DFT results

r2SCAN+rVV10 run on monoclinic MgHf2S4(001) surface (space group C2/m), 16.4 Å film (remark: doubtful: it includes the strain energy of another functional's geometry) finished: surface formation energy = 1.87 J/m2